{"formula": "LaSb2 (110) surface", "sg": "Cmce, no. 64", "case": "terminated by LaSb2 over LaSb2", "xc": "r2SCAN+rVV10", "surface energy [J/m²]": 0.88}